First-principles data

## BaPtO3 in P63/mmc
r2SCAN results
remark: the crystal is unstable
energy cost of O<sub>2</sub> loss: 1.16 eV per molecule

## Ac1 Cl6 Lu1 in P3
HSE06 results
calculated electronic band gap: 6.2 eV

## Cs3Cd2F7 in I4/mmm, gap: HSE06, wavelength: 589, thickness: 500
r2SCAN+rVV10 with independent particles and HSE06's gap, at long wavelengths results
independent-particle refractive index in the long-wavelength limit: 1.56
IPA birefringence Δn(0) in the static limit: 0.003

## Fe4 Mn1 Si2 Ti1 in I4<sub>1</sub>/amd
PBE results
magnetic moment per atom: 0.4 μB per atom